Calculated properties

With DFT-PBEsol, we obtain for NaAgCu₂Zr₂S₆ (Amm2) (1/1 SL) (remark: doubtful) a m_e* of 0.52 m_e.
With DFT-PBEsol, we obtain for InGaV₂O₈ (P1̄) (2/2 SL) (remark: doubtful) a m_e* of 2.21 m_e.
Calculations on AgCuAlGaSe2Te2 (P2) (2 + 2 superlattice) with DFT-PBEsol yield a m_e* of 0.07 m_e.
With DFT-HSE06, we obtain for hexagonal Lu₂O₃ a m_e* of 0.40 m_e.
With mBJ, we obtain for RuPS (P2₁/c) a m_e* of 1.15 m_e.
Calculations on Cs2Au2TeSe (C2/m) (2 + 2 superlattice) with mTASK yield a m_e* of 0.71 m_e.
With r2SCAN+rVV10, we obtain for Cd3Hg3S4Se2 (P1) (1 + 1 superlattice) a m_e* of 0.04 m_e.
With DFT-HSE06, we obtain for c-BAs a m_e* of 0.28 m_e.
Calculations on MgAlGaSe₄ (P2) (2/2 SL) with SCAN yield a m_e* of 0.21 m_e.
With DFT-r2SCAN, we obtain for InP (P42/mnm) a m_e* of 0.09 m_e. In the lab, InP (zincblende, F-43m) shows an electron mass of 0.077 m_e (300 K).
Calculations on Zn₄TeSSe₂ (P222₁) (2/2 SL) with DFT-PBEsol yield a m_e* of 0.11 m_e.
Calculations on YAgTe₂ (P3̄m1) with optB88-vdW yield a m_e* of 0.49 m_e.